Simulation summary

Within DFT (PBEsol), beryllium telluride (F-43m) (under uniaxial strain of +2.4% in the [110] direction) is found to have a V/N of 22 Å³ per atom.

SrMgYTaO6 (F-43m) was studied in DFT (PBEsol), where its directional harmonic mean hole mass ⟨1/mh*⟩⁻¹ equals 1.119 m_0.

Sb6MoO12 (R-3) was studied in PBEsol0, where its frequency of the lowest Γ-point optical mode (negative values denote imaginary frequencies) equals 62.36 1/cm.

Within SOGGA, Hf4NbS8Te2 (P3m1) (under uniaxial strain of -1% in the [11-20] direction) is found to have an electronic DOS in a window of about ±0.4 eV centered on the Fermi energy of 0.294 states/eV per atom.

Mo3Co2NiSi3 (P3m1) was studied in DFT (PBEsol), where its V/N equals 14 Å³ per atom.

PbGeSO6 (P312) was studied in r2SCAN meta-GGA, where its E_form equals -1.3 eV/atom.

Within rVV10, C6HBr2N3O6 (C2) (at 1.5 GPa) is found to have a theoretical minimum direct band gap of 2.173 eV.

Ta2NbSbO10 (Cm) was studied in DFT (PBEsol) (remark: doubtful), where its directional harmonic mean hole mass ⟨1/mh*⟩⁻¹ equals 2.067 m_0.